r²SCAN run on AlSiTe (R-3m, rhombohedral) finished: density = 3.61 g/cm³, energy above competing phases = 1 meV/atom, cohesive energy = 3.82 eV/atom
r²SCAN run on LiMo6S8(21-31) surface (R-3, rhombohedral) (remark: perhaps lowered by a distortion) finished: surface energy = 0.53 J/m2
r²SCAN run on A15 W3Si(321) surface (Pm-3n, cubic) finished: surface energy = 2.91 J/m2
a learned potential, Reuss's bound at 300 K, on a structure that the potential relaxed and DFT didn't run on Ca3TlBi2 (Immm) finished: Reuss bulk modulus at 300 K by a learned potential = 36.5 GPa
HSE06 run on CdVO3Cl (Pnma, orthorhombic) finished: net magnetic moment = 0.00 μB/atom
r²SCAN+U run on Sr16V7MoO32 (P-1) finished: largest atomic moment = 0.96 μB, magnetisation = 0.00 T, lead of parallel spins over the best other order = -6 meV per magnetic atom
r²SCAN+rVV10 run on NaBaCa (Imma) finished: volume = 49.1 Å³/atom
r²SCAN run on MnSn7O16(110) surface (Immm, orthorhombic) finished: surface energy = 1.39 J/m2